First-principles data

Within DFT (r2SCAN), Ag5 Mg6 Pd1 in #10 is found to have a wavelength of the reflectance dip of 570 nm and a reflectance at the dip of 64 %.
Al2 Cs2 H6 O7 in #41 was studied in DFT (r2SCAN), where its heat of formation equals -1.90 eV atom⁻¹.
Within r2SCAN+rVV10, Am1 F1 I1 in #129 is found to have a magnitude of the spin contribution to the americium magnetic moment in the presence of SOC of 6.12 μ_B.
C10H8Cl2N2O2 in Cc was studied in r2SCAN+rVV10 shifted to the HSE06 gap, where its direct optical absorption onset E_onset at 1 μm⁻¹ equals 4.48 eV, its calculated excess of the optical onset over the energy gap equals 0.10 eV, its direct optical absorption onset E_onset at 10 μm⁻¹ equals 4.65 eV, its direct optical absorption coefficient α at λ = 589 nm equals 0.00 per μm and its theoretical maximum power conversion efficiency of a 0.5 μm thick solar cell from direct absorption equals 0.0 %.
Ba3Cu4Si2 in C2/m was studied in DFT (r2SCAN), where its average Bader charge of Ba equals 1.13 e, its average Bader charge of Cu equals -0.53 e and its average Bader charge of Si equals -0.64 e.
Within DFT (r2SCAN), Ag1 Mg1 Si2 Sr1 in #119 is found to have an electric field gradient Vzz at Sr of 2.29 ×10²¹ V/m², an asymmetry parameter of the electric field gradient at Sr of 0.00, a Sr quadrupolar coupling magnitude of 16.9 MHz, a highest Sr NQR frequency of 2.81 MHz, an electric field gradient Vzz at Mg of -0.87 ×10²¹ V/m² and an asymmetry parameter of the electric field gradient at Mg of 0.00.
C1 Cr2 Ir1 in #194 was studied in DFT (r2SCAN), where its ε2^inter(0.5 eV) equals 106, its ε2^inter(0.75 eV) equals 83, its ε2^inter(1 eV) equals 61, its ε2^inter(1.25 eV) equals 47, its ε2^inter(1.5 eV) equals 43 and its ε2^inter(2 eV) equals 37.
F5 Fe4 O3 in #63 was studied in hybrid DFT (HSE06), where its largest absolute integrated magnetization in any Fe atomic sphere equals 3.97 μ_B and its largest absolute integrated magnetization in any O atomic sphere equals 0.19 μ_B.
Sb5 Se8 in #216 was studied in r2SCAN+rVV10, where its wavelength of the reflectance dip equals 720 nm and its reflectance at the dip equals 35 %.
Within r2SCAN+SOC, Br2 Lu1 Se2 in #2 is found to have an Eg (r2SCAN+SOC) of 1.36 eV.
As6 Cd2 La3 in #12 was studied in DFT (r2SCAN), where its ε2^inter(3 eV) equals 14 and its ε2^inter(5 eV) equals 9.3.
Ba3 Hf2 Se7 in #65 was studied in hybrid DFT (HSE06), where its calculated band gap equals 0.93 eV.
Within DFT (r2SCAN), Ga1 Li1 Mo2 O8 in #2 is found to have a ratio of bulk to shear moduli (K/G) of 1.92, a speed of sound (longitudinal) of 4.94 km s⁻¹, a transverse sound velocity of 2.74 km s⁻¹, an average elastic wave velocity vm of 3.05 km s⁻¹, a TD of 386 K and a lower limit of lattice thermal conductivity of 1.0 W/(m·K).
Within DFT (r2SCAN), TbRuSi in Pnma is found to have a Fermi-level density of states of 0.74 per eV per atom.
In8 Sn1 in #139 was studied in DFT (r2SCAN), where its resistivity–mean free path product along the worst axis equals 9.73 ×10⁻¹⁶ Ω m².
Within DFT (r2SCAN), rhodium orthovanadate (RhVO4) in #30 is found to have a heat of formation of -1.84 eV atom⁻¹.